Calculated properties

1. Ta5Mo [C2/m]: r²SCAN reflection dip wavelength λ_dip 530 nm, reflectance at the dip 46 %
2. Y2AgGe2 [P4/mbm]: r²SCAN reflection dip wavelength λ_dip 690 nm, reflectance at the dip 39 %
3. Zn4Ga4Al [I4/mmm]: r²SCAN reflection dip wavelength λ_dip 690 nm, reflectance at the dip 85 %
4. Sr7Ge3N2 [Cmmm]: r²SCAN reflection dip wavelength λ_dip 430 nm, reflectance at the dip 36 %